BiLiSr₄Te₃ in P3̄m1 / r²SCAN+rVV10 / formation energy: -1.69 eV per atom
Bi₄Hg₂Pd₂Pt₃ in R3̄m / r2SCAN / formation energy: -0.21 eV per atom
NZn₂Zr₄ in Fd3̄m / r2SCAN / formation energy: -0.79 eV per atom
TiCr2B4 in Immm, no spin / r2SCAN / formation energy: -0.65 eV per atom
Se₃Y₂ in Pnma / r²SCAN+rVV10 / formation energy: -2.18 eV per atom
Ca₅NaNb₆O₁₉ in P2₁ / r2SCAN / formation energy: -3.06 eV per atom
MgNaP in P4/nmm / HSE06 / formation energy: -0.71 eV per atom
BaPd3O4 in Pm-3n / r2SCAN / formation energy: -1.16 eV per atom